DFT results

According to DFT-HSE06, tetragonal AgBaN2 [P4/mmm] has a mean density of states in a window of roughly ±0.2 eV centred on EF of 0.553 states/eV per atom and an average Fermi velocity of 3.314 10⁵ m/s. According to DFT-PBEsol, In4BiSb2Se [I-42m] (+2% biaxial strain in the (100) plane) has a mean density of states in a window of roughly ±0.2 eV centred on EF of 0.267 states/eV per atom, a total energy per atom referenced to zero strain of 3.326 meV atom⁻¹ and a ⟨σ∥⟩ (tension positive) of 0.746 GPa.